Simulation summary

[SCAN+rVV10] PtTeF2 [P21/m]: electron effective mass m* = 0.43 m_e
[DFT-PBEsol] hafnium titanium tin oxide (HfTiSnO6) [P312]: low-frequency dielectric constant = 34.4
[DFT-r2SCAN] Sr-Ni-Cu compound Sr2NiCu [R3m] (remark: without LO-TO splitting): top zone-centre optical mode = 197 1/cm
[MACE-MPA-0 (machine-learned potential)] Ag2Ga2S3Te [C2]: Debye characteristic temperature from elastic data = 208.6 K
[DFT-HSE06] tin lead germanide (SnPbGe4) [Cm]: atomic volume = 27.5 A^3/atom
[DFT-r2SCAN] SrPdF6 [Fm-3m]: formation energy per atom = -2.52 eV atom⁻¹
[HSEsol] Nb-Ti-Ni compound Nb2TiNi [P4mm]: calculated band gap = 0.00 eV
[DFT-PBEsol] potassium strontium zinc sulfide (K2SrZn2S4) [C2/m]: polycrystalline shear wave velocity = 2.132 km/s, Debye characteristic temperature from elastic data = 242.0 K
[HSE06+BSE] magnesium sulfide (MgS) [P42/mnm], +1% biaxial strain in the (110) plane: BSE refractive index at 589 nm = 2.239 [experiment: unstrained MgS (B1, Fm-3m): refractive index = 2.271 (at 589 nm)]
[OFR2] ordered YTa0.5Nb0.5Si [P-4m2]: atomic volume = 20.3 A^3/atom
[DFT-PBEsol] KBaSeCl [P4/mmm]: modulus of rigidity (Hill average) = 16.40 GPa, Hill-averaged Young's modulus = 41.54 GPa, single-crystal elastic constant C11 = 54.42 GPa, single-crystal elastic constant C12 = 29.89 GPa, single-crystal elastic constant C13 = 8.91 GPa
[DFT-PBEsol] zirconium copper germanide (Zr3Cu4Ge2) [P-62m]: formation energy per atom = -0.55 eV atom⁻¹